Simulation summary

At the r2SCAN meta-GGA level, the (010) surface of PtPdTeSe3 (Pc) (12.0 Å film) shows a work function of 4.81 eV.